Simulation summary

sapphire (aluminum oxide), Zn_Al center, N↑ − N↓ equivalent to 1 μB at q = 0 and 0 μB at q = -1 by DFT-HSE06 (remark: such values missed their lab check) -> emission width at 0 K (electron capture at charge 0) 0.63 eV